Computed values

The band of the Hf-O stretch of O bonded to Hf and Mo (mixed with the skeletal bend at Mo bonded to four F and three O; symmetric Mo-F stretch of F bonded to Hf and Mo; one mode per cell) at the reacting site after the step O-MoF5* + H2O → O-MoF4(OH)* + HF (earlier: MoF6 binds at O-H and loses F as HF) on hydroxylated monoclinic HfO2(-111), with 2.3 terminal OH and 2.3 bridging OH per nm² (1.3 nm² cell) was studied in rev-vdW-DF2 (remark: such values missed their lab check in r2SCAN+rVV10; other bonds also changed, which the equation doesn't show; the product may have lower forms; less sure, as it couples to atoms that were held), where its harmonic normal-mode frequency equals 383 cm^-1.